r2SCAN run on YbSi (space group No. 63) finished: density of electronic states g(E) within roughly 0.4 eV on either side of the Fermi level = 0.340 states/eV per atom